CCHCHCCHCC adsorbed on the Ru(10-15) surface by rev-vdW-DF2 (remark: this method missed its lab check) => formation energy w.r.t. CH4(g) + H2(g) 6.11 eV
near-interfacial V_O in an amorphous Al2O3/In3GaZn2O8 bilayer, both layers amorphous, a-Al2O3 side, 2.0 Å from interface 1, local coordination 2 Al + 1 In, Fermi level at the valence band maximum of a-In3GaZn2O8, O2 molecule reference by HISS (remark: one site in one model; includes a wider rearrangement of the stack; not converged with the cell's size; not checked against measurements) => E_form(q = +1) 2.21 eV, E_form(q = 0) 4.98 eV
Rh(EtCp) adsorbed on Rh(111) by RPBE//rev-vdW-DF2 (remark: the same calculation in rev-vdW-DF2 missed its lab check) => E_form (ref. Rh(s), CH4(g), H2(g)) 7.77 eV
Mo(PF3) on Si-terminated tetragonal MoSi2(112) by optB88-vdW//rev-vdW-DF2 (remark: the same calculation in rev-vdW-DF2 missed its lab check) => ΔEf [Mo(s), HF(g), PH3(g), H2(g) reference] -2.44 eV
interstitial O in amorphous InGaZnO4 of low density (5.53 g/cm³), at a site where it rests at charge 0 as a peroxide ion, with O bonded to Zn at 2.05 Å, Zn at 2.05 Å, Zn at 2.35 Å, and O bonded to Zn at 2.14 Å, In at 2.20 Å, In at 2.26 Å, Fermi level at the conduction band minimum, against ½O2 by HSE (remark: a learned potential made the glass; not checked against measurements, and a related check on crystals missed; a single hole may be bound too weakly; one site in one model) => E_form, charge state -1 0.28 eV
near-interfacial V_O in an amorphous Al2O3/InGaZnO4 bilayer, both layers amorphous, mixed In/Zn coordination (2 In, 2 Zn), 5.1 Å inside a-InGaZnO4 from interface 2, EF at the top of the a-InGaZnO4 valence band, μ set by molecular O2 by r²SCAN (remark: one site in one model; includes a wider rearrangement of the stack; not converged with the cell's size; a lower structure may be missing; not checked against measurements) => E_form(q = +2) -0.16 eV
CH3N(C)CH2CNC adsorbed on the Ni(111) surface by RPBE//rev-vdW-DF2 (remark: the same calculation in rev-vdW-DF2 missed its lab check) => reaction energy to form it from the gases CH4, NH3 and H2 9.21 eV
SiIOC(CH3)(CHC(CH3)(O))* on mixed Ni/Si-terminated NiSi(111) by optB88-vdW//rev-vdW-DF2 (remark: the same calculation in rev-vdW-DF2 missed its lab check) => formation energy referenced to gas-phase CH4, H2O, SiH4, HI and H2 1.54 eV
CCHCHCHCCC adsorbed on the Mo(110) surface by rev-vdW-DF2 (remark: this method missed its lab check) => formation energy w.r.t. CH4(g) + H2(g) 5.91 eV
peroxide O-O dimer (self-trapped holes, defect charge +2) in amorphous In-Ga-O (1:5 In:Ga), on atoms at most a few Å from an O site at the VB maximum, starting bond distances to Ga/Ga/In = 1.82/2.07/2.08 Å, EC − EF = 0, ref. perfect film by HISS (remark: a learned potential made the glass; not checked against measurements, and a related check on crystals missed; one site in one model) => E_form, charge state +2 5.59 eV
oxygen vacancy (V_O) in amorphous indium gallium zinc oxide with In:Ga:Zn = 2:1:1, averaged across sites, EF at the CBM, relative to half the O2 energy by r²SCAN (remark: a learned potential made the glass; not checked against measurements; some of its traps are shallow in r2SCAN, and may ionise in a larger cell) => E_form, charge state 0 3.63 eV
Al(N(CH3)2)2 adsorbed on Al/Sc-terminated Al3Sc(111) by rev-vdW-DF2 (remark: this method missed its lab check) => ΔEf [Al(s), CH4(g), NH3(g), H2(g) reference] 1.86 eV
CH2CN adsorbed on Co(0001) by RPBE//rev-vdW-DF2 (remark: the same calculation in rev-vdW-DF2 missed its lab check) => reaction energy to form it from the gases CH4, NH3 and H2 3.74 eV
one N atom replacing one O atom in amorphous In-Ga-Zn oxide (In:Ga:Zn atomic ratio 5:1:6), host O site with In/Zn/In/Zn neighbours originally at 2.03/2.05/2.09/2.44 Å, EF at CB minimum, w.r.t. ½N2 and ½O2 by HISS (remark: a learned potential made the glass; not checked against measurements, and a related check on crystals missed; a single hole may be bound too weakly; one site in one model) => E_form, charge state 0 5.02 eV
AlH(CH2CHCH2) adsorbed on Al/Co-terminated CoAl(110) by RPBE//rev-vdW-DF2 (remark: the same calculation in rev-vdW-DF2 missed its lab check) => E_form (ref. Al(s), CH4(g), H2(g)) 2.42 eV
AlF2 adsorbed on the Al-terminated Al3Ti(110) surface by r2SCAN+rVV10//rev-vdW-DF2 (remark: the same calculation in rev-vdW-DF2 missed its lab check) => E_form (ref. Al(s), HF(g), H2(g)) -4.04 eV